{"formula": "Ga₅P₄Sb", "sg": "Imm2", "case": "+1% biaxial (100) strain at constant perpendicular cell length", "xc": "PBEsol+D3", "total energy per atom referenced to zero strain [meV atom⁻¹]": 2.580, "mean biaxial stress (tension positive) [GPa]": 1.893}
{"formula": "Ta4Al", "sg": "I4/m", "xc": "DFT-r2SCAN", "cell volume per atom [Å3/atom]": 17.8}